When a surface Rh atom (bonded to 9 Rh, and to C and W of the adsorbate; level with the adsorbate-free surface's top heavy atom; one of 3 alike) beside the adsorbed product of the step W(CO)5* → W(CO)4* + CO* (earlier: W(CO)6 dissociates at its bond to CO) on clean Rh(111) surface (surface coverage 1.01 nm⁻²) is calculated with RPBE ΔSCF on r²SCAN+rVV10 geometries (remark: its lab check passed, but had no case like this; the product may have lower forms), the rhodium 3d5/2 electron binding energy below the Fermi level after calibration against a single experimental peak is 307.19 eV and the Rh 3d5/2 BE shift from the substrate signal is -0.03 eV.